Computed values

amorphous ternary oxide containing indium and zinc in a mole ratio of 1 to 3, 17 O atoms (those within 4 Å of the defect) at an O vacancy with one H 2.5 Å away (charge -1; as H on metal; the missing O was bonded to 1 In and 3 Zn; the metals nearest to the vacant site are Zn at 1.5 Å, Zn at 1.7 Å, In at 2.1 Å, Zn at 2.1 Å and Zn at 3.1 Å) | r2SCAN meta-GGA (remark: not checked against measurements; a learned potential made the glass; it may ionize in a larger cell; metals trap two of the electrons, and in HSE06 such forms are almost never as stable as charge +1; without the cell's charged background, about 0.2 eV higher per unit of positive charge) | average initial-state O 1s BE shift vs. the same atoms in the defect-free cell: 0.01 eV
amorphous In-Ga-Zn-O (In:Ga:Zn = 2:3:1), 13 non-hydroxyl O atoms (those within 4 Å of the defect) at interstitial H (charge +1; as a hydroxyl; nearest metals Ga at 2.5 Å, Ga at 2.6 Å, Ga at 2.6 Å, Zn at 2.7 Å and In at 2.8 Å) | r2SCAN meta-GGA (remark: not checked against measurements; a learned potential made the glass; without the cell's charged background, about 0.2 eV higher per unit of positive charge) | average initial-state O 1s BE shift vs. the same atoms in the defect-free cell: 0.13 eV
amorphous In-Ga-Zn-O (In:Ga:Zn = 1:4:1), 15 O atoms (those within 4 Å of the defect) at an O vacancy (charge 0; the missing O was bonded to 2 Ga; nearest metals Ga at 1.7 Å, Ga at 1.7 Å, Zn at 2.7 Å, Ga at 2.9 Å and Zn at 3.1 Å) | r2SCAN meta-GGA (remark: not checked against measurements; a learned potential made the glass) | average initial-state O 1s BE shift vs. the same atoms in the defect-free cell: 0.07 eV
amorphous ternary oxide containing gallium and zinc in a mole ratio of 1 to 1, 10 non-hydroxyl O atoms (those within 4 Å of the defect) at interstitial H (charge -1; as a hydroxyl; nearest metals Zn at 2.5 Å, Ga at 2.5 Å, Zn at 2.5 Å, Ga at 2.6 Å and Ga at 3.0 Å) | r2SCAN meta-GGA (remark: not checked against measurements; a learned potential made the glass; metals trap two of the electrons; includes a lasting rearrangement of the glass; without the cell's charged background, about 0.2 eV higher per unit of positive charge) | average initial-state O 1s BE shift vs. the same atoms in the defect-free cell: 0.00 eV
amorphous In-Ga-Zn-O (In:Ga:Zn = 3:1:1), 18 O atoms (those within 4 Å of the defect) at an O vacancy with one H 2.2 Å away (charge -1; as H on metal; the missing O was bonded to 4 In; the metals nearest to the vacant site are In at 1.8 Å, In at 2.0 Å, In at 2.4 Å, In at 2.6 Å and In at 3.7 Å) | r2SCAN meta-GGA (remark: not checked against measurements; a learned potential made the glass; it may ionize in a larger cell; metals trap two of the electrons, and in HSE06 such forms are almost never as stable as charge +1; without the cell's charged background, about 0.2 eV higher per unit of positive charge) | average initial-state O 1s BE shift vs. the same atoms in the defect-free cell: -0.10 eV
amorphous In-Zn oxide (In:Zn = 2:1), 10 non-hydroxyl O atoms (those within 4 Å of the defect) at interstitial H (charge -1; as a hydroxyl; nearest metals Zn at 2.5 Å, Zn at 2.6 Å, In at 2.7 Å, In at 2.8 Å and In at 2.9 Å) | r2SCAN meta-GGA (remark: not checked against measurements; a learned potential made the glass; metals trap two of the electrons, and in HSE06 such forms are almost never as stable as charge +1; includes a lasting rearrangement of the glass; without the cell's charged background, about 0.2 eV higher per unit of positive charge) | average initial-state O 1s BE shift vs. the same atoms in the defect-free cell: -0.03 eV
amorphous ternary oxide containing indium and gallium in a mole ratio of 1 to 5, 12 O atoms (those within 4 Å of the defect) at interstitial H (charge -1; as H on metal; nearest metals Ga at 1.5 Å, Ga at 2.2 Å, Ga at 2.6 Å, Ga at 3.2 Å and Ga at 3.3 Å) | r2SCAN meta-GGA (remark: not checked against measurements; a learned potential made the glass; usually not the lowest form at this charge; without the cell's charged background, about 0.2 eV higher per unit of positive charge) | average initial-state O 1s BE shift vs. the same atoms in the defect-free cell: -0.01 eV
amorphous In-Ga-Zn oxide (In:Ga:Zn = 1:1:2), 14 O atoms (those within 4 Å of the defect) at an O vacancy holding two H (charge 0; as two H on metals; the missing O was bonded to 1 In, 1 Ga and 2 Zn; nearest metals In at 2.1 Å, Zn at 2.1 Å, Zn at 2.1 Å, Ga at 2.5 Å and Zn at 3.4 Å) | r2SCAN meta-GGA (remark: not checked against measurements; a learned potential made the glass) | average initial-state O 1s BE shift vs. the same atoms in the defect-free cell: 0.10 eV